{"compound": "B3-type ZnO with Cd at 4.17% cation-site occupancy", "system": "fully relaxed, single Zn46Cd2O48 SQS", "method": "PBEsol", "remark": "not checked against measurements", "lattice parameter a [angstrom]": 4.568}